Simulation summary

ZnCd3Hg2S4Se2 (P1) by hybrid DFT (HSE06) -> mixing enthalpy with respect to P1 Cd$_3$Hg$_3$S$_4$Se$_2$ and P1 Zn$_3$Cd$_3$S$_4$Se$_2$ -4.468 meV per atom
triclinic Zn$_2$Cd$_3$HgS$_4$Se$_2$ (P1) by PBEsol+D3 (remark: doubtful: it includes the strain energy of another functional's geometry) -> mixing enthalpy with respect to P1 Cd$_3$Hg$_3$S$_4$Se$_2$ and P1 Zn$_3$Cd$_3$S$_4$Se$_2$ -5.289 meV per atom